Q: What does optB86b-vdW give for a bilayer of BiTeBr (Br-Bi-Te from the bottom) on BiTeBr (Te-Bi-Br from the bottom) in AbC BcA stacking (stacking listed bottom to top, anions in uppercase) (remark: not checked against measurements)?
A: The ω_shear (rigid layers) is 11.5 cm⁻¹ and the rigid-layer compressional mode frequency is 21.5 cm⁻¹.